DFT results

Compound	Symmetry	System	Method	Lattice anharmonicity σ at room temperature (SCPH with a machine-learned force field, zero-point effects omitted)
Ca3Cu8O11	P2/m	temperature: 300	PET-OMat, anharmonic (SCPH), on a structure that the potential relaxed and DFT didn't	0.28